First-principles data

cubic TaNi5 (F-43m), +1.2% uniaxial strain parallel to [111] / GGA-PBEsol / volume: 11.5 Å³/atom